Calculated properties

NiAgPd2Au2 (#156) (lattice fixed to that of NiAgPd2In2) was studied in DFT-PBEsol, where its density of states within about 0.2 eV of the Fermi energy equals 1.081 states/eV per atom, its spin polarization near the Fermi level equals -58.23 % and its maximum site-projected spin moment equals 0.451 Bohr magnetons.

Within DFT-r2SCAN, CoCu (#129) (pressurized to 10 GPa) is found to have a density of states within about 0.2 eV of the Fermi energy of 0.567 states/eV per atom, an average Fermi velocity of 4.607 10⁵ m/s, a spin polarization near the Fermi level of -53.79 %, a maximum site-projected spin moment of 1.796 Bohr magnetons and a ΔH relative to P-3m1 of 41.01 meV per atom.

Within DFT-PBEsol, GeSn6C (R3m) (at 8 GPa) is found to have a density of states within about 0.2 eV of the Fermi energy of 0.343 states/eV per atom.

WNi3 (#194) (+1.2% isotropic strain within the (11-20) plane) was studied in DFT-PBEsol, where its density of states within about 0.2 eV of the Fermi energy equals 0.940 states/eV per atom, its energy relative to the unstrained structure equals 4.348 meV per atom and its average in-plane normal stress (+ tensile, − compressive) equals 5.319 GPa.

Within DFT-PBEsol, Mg3Y4Sn (#166) is found to have a density of states within about 0.2 eV of the Fermi energy of 0.772 states/eV per atom.

Co2Pd3Fe (#25) ([001] axis strained uniaxially by -1%) was studied in DFT-r2SCAN, where its density of states within about 0.2 eV of the Fermi energy equals 0.792 states/eV per atom, its spin polarization near the Fermi level equals -68.74 % and its maximum site-projected spin moment equals 3.246 Bohr magnetons.

CaWAs3 (#12) was studied in DFT-PBEsol, where its density of states within about 0.2 eV of the Fermi energy equals 0.417 states/eV per atom.

Within DFT-HSE06, IrRhIn4 (#123) is found to have a density of states within about 0.2 eV of the Fermi energy of 0.413 states/eV per atom.

Within DFT-PBEsol, Ti2NbHfSi4 (#47) is found to have a density of states within about 0.2 eV of the Fermi energy of 0.561 states/eV per atom.

InB2NSb2 (#156) was studied in r²SCAN+SOC, where its density of states within about 0.2 eV of the Fermi energy equals 0.070 states/eV per atom.

Ge2SiC (#166) (pressurized to 1.5 GPa) was studied in r²SCAN+rVV10, where its density of states within about 0.2 eV of the Fermi energy equals 0.193 states/eV per atom.

NbC2 (#191) was studied in HSEsol, where its density of states within about 0.2 eV of the Fermi energy equals 0.378 states/eV per atom and its average Fermi velocity equals 9.734 10⁵ m/s.

ZrTi4Ir (#12) was studied in DFT-PBEsol, where its density of states within about 0.2 eV of the Fermi energy equals 1.228 states/eV per atom.

Within DFT-PBEsol, Ti3Al7 (#12) ((001) in-plane biaxial strain of -3.6%, no out-of-plane cell relaxation) is found to have a density of states within about 0.2 eV of the Fermi energy of 0.457 states/eV per atom, an energy relative to the unstrained structure of 40.56 meV per atom and an average in-plane normal stress (+ tensile, − compressive) of -12.03 GPa.

CuNi (#51) (lattice fixed to that of CuPt) was studied in TM, where its density of states within about 0.2 eV of the Fermi energy equals 1.210 states/eV per atom, its average Fermi velocity equals 2.160 10⁵ m/s, its spin polarization near the Fermi level equals -65.40 % and its maximum site-projected spin moment equals 0.445 Bohr magnetons.

Ir4AgCu (#38) ([010] axis strained uniaxially by +1.2%) was studied in DFT-HSE06, where its density of states within about 0.2 eV of the Fermi energy equals 0.665 states/eV per atom, its energy relative to the unstrained structure equals 1.809 meV per atom and its uniaxial stress (+ tensile, − compressive) equals 3.073 GPa.

Within MGGAC, BaIrO2 (Cmcm) (-1% biaxial strain in the (010) plane) is found to have a density of states within about 0.2 eV of the Fermi energy of 0.390 states/eV per atom.

CrPt7 (#139) ([001] axis strained uniaxially by +3%) was studied in N12, where its density of states within about 0.2 eV of the Fermi energy equals 1.469 states/eV per atom, its spin polarization near the Fermi level equals 29.96 % and its maximum site-projected spin moment equals 2.474 Bohr magnetons.

Within DFT-HSE06, Hf6IrGa2 (P-62m) (at 8 GPa) is found to have a density of states within about 0.2 eV of the Fermi energy of 0.685 states/eV per atom.

B2 RuAl (#221) (+0.8% isotropic strain within the (110) plane) was studied in DFT-r2SCAN, where its density of states within about 0.2 eV of the Fermi energy equals 0.760 states/eV per atom, its average Fermi velocity equals 5.784 10⁵ m/s, its energy relative to the unstrained structure equals 2.271 meV per atom and its average in-plane normal stress (+ tensile, − compressive) equals 3.336 GPa.

Within r²SCAN+rVV10, VPt2SSe5 (#156) is found to have a density of states within about 0.2 eV of the Fermi energy of 0.347 states/eV per atom, a spin polarization near the Fermi level of 62.28 %, a single-crystal elastic constant C11 of 132.1 GPa, a single-crystal elastic constant C12 of 83.09 GPa, a single-crystal elastic constant C13 of 30.52 GPa and a single-crystal elastic constant C33 of 36.69 GPa.

TaCu8 (#139) was studied in MS-PBEl, where its density of states within about 0.2 eV of the Fermi energy equals 0.572 states/eV per atom.

ZrWSe2Te2 (P-3m1) was studied in r²SCAN+rVV10, where its density of states within about 0.2 eV of the Fermi energy equals 0.440 states/eV per atom.

Within DFT-r2SCAN, HfAg (#129) (sheared by +1.5% between the [100] and [001] axes) is found to have a density of states within about 0.2 eV of the Fermi energy of 0.522 states/eV per atom, an average Fermi velocity of 4.768 10⁵ m/s, an energy relative to the unstrained structure of 1.036 meV per atom and a stress in shear of 1.134 GPa.

Within LDA (VWN), Ti2Ir (I4/mcm) (on the lattice of Zr2Ir) is found to have a density of states within about 0.2 eV of the Fermi energy of 1.359 states/eV per atom.

Nb2Ag (#139) was studied in DFT-PBEsol, where its density of states within about 0.2 eV of the Fermi energy equals 0.696 states/eV per atom and its average Fermi velocity equals 5.323 10⁵ m/s.

Within AM05, Sr4Ag3Sn (#25) ((001) in-plane biaxial strain of +3%, no out-of-plane cell relaxation) is found to have a density of states within about 0.2 eV of the Fermi energy of 0.692 states/eV per atom.

Within SOGGA11, Ti4AuC2As (#187) ([11-20] axis strained uniaxially by +3%) is found to have a density of states within about 0.2 eV of the Fermi energy of 0.734 states/eV per atom, an energy relative to the unstrained structure of 5.686 meV per atom and a uniaxial stress (+ tensile, − compressive) of 4.663 GPa.

Within rev-vdW-DF2, SnSTe (P3m1) is found to have a density of states within about 0.2 eV of the Fermi energy of 0.462 states/eV per atom.

Within DFT-r2SCAN, In2Zr2Se3S3 (#6) (+3% isotropic strain within the (001) plane) is found to have a density of states within about 0.2 eV of the Fermi energy of 0.667 states/eV per atom, an energy relative to the unstrained structure of 8.023 meV per atom and an average in-plane normal stress (+ tensile, − compressive) of 1.077 GPa.

Within OFR2, Co2AgSn4 (#166) is found to have a density of states within about 0.2 eV of the Fermi energy of 0.541 states/eV per atom.

Fe2Ir4Pt3 (#12) was studied in DFT-r2SCAN (remark: not the ground state), where its density of states within about 0.2 eV of the Fermi energy equals 0.947 states/eV per atom, its spin polarization near the Fermi level equals 3.96 % and its maximum site-projected spin moment equals 3.200 Bohr magnetons.